At the LDA level, the (001) surface of C54 TiSi2 in Fddd (8.6 Å film) shows a D(E) averaged from about 0.2 eV below to about 0.2 eV above EF of 0.773 states/eV per atom.
According to PBE, a C_N center (site 1 of 6) in indium gallium nitride (InGa₅N₆) in Cm (1 in 18) has a lattice constant a of 12.17 angstrom, a lattice constant b of 3.255 angstrom, a cell length c of 7.850 angstrom, an average distance from the impurity site to the 4 nearest atoms of 2.058 angstrom and an atomic volume change ΔΩ/Ω0 of 0.534 %.
At the LDA level, GeSb₂Se₄ in R3m (remark: doubtful: the gap is so narrow that the bands may be inverted) shows an electron effective mass m* of 0.14 m_e.
At the Tersoff (force field) level, a (101̄0) slab of zinc oxide (ZnO) (5.6 Å film) shows a surface energy γ of 0.59 J/m².